Calculated properties

Mo2O5Si [P-62m]
functional: r²SCAN
mass per unit volume: 5.19 g/cc
signed distance to the hull of all other phases (positive above): 110 meV atom⁻¹
cohesive energy of the solid: 5.98 eV atom⁻¹

Cu5C2S [P1]
functional: r²SCAN
mass per unit volume: 6.14 g/cc
signed distance to the hull of all other phases (positive above): 57 meV atom⁻¹
cohesive energy of the solid: 4.73 eV atom⁻¹
total DOS at the Fermi energy: 0.18 per eV per atom

MgP5PtSc3 [P3m1]
functional: r²SCAN+rVV10
mass per unit volume: 4.69 g/cc
signed distance to the hull of all other phases (positive above): 124 meV atom⁻¹
cohesive energy of the solid: 5.06 eV atom⁻¹
total DOS at the Fermi energy: 0.20 per eV per atom

In2O [P-3m1]
functional: r²SCAN
mass per unit volume: 7.04 g/cc
cohesive energy of the solid: 3.52 eV atom⁻¹
total DOS at the Fermi energy: 0.21 per eV per atom
experiment: In2O (phase not stated): density = 6.99 g/cm³